Computed values

monoclinic Sc4CoPd (C2/c, no. 15)
functional: r2SCAN
max. atomic-sphere spin moment m_s: 0.50 Bohr magnetons

orthorhombic yttrium oxycarbonate (Y2O2(CO3)) (Cmcm, no. 63)
functional: r²SCAN with spin–orbit coupling
spin-splitting energy ΔE (VB): 0.00 meV
VB spin-splitting coefficient α: 0.00 eV Å
magnitude of the conduction-band spin splitting: 0.00 meV
spin-splitting parameter α of the conduction band: 0.00 eV Å

trigonal vanadium(II) bromide (VBr2) (P-3m1, no. 164)
functional: r²SCAN+U+rVV10
ratio of bulk to shear moduli (K/G): 1.75
longitudinal speed of sound: 3.00 km/s
transverse sound velocity: 1.71 km/s
mean sound velocity v_m: 1.90 km/s
Debye temperature: 192 K
amorphous limit of the lattice thermal conductivity: 0.41 W/(m·K)

orthorhombic Ba6Ir2In (Immm, no. 71)
functional: r2SCAN
J_s: 0.025 T
spin polarisation at the Fermi level: 7 %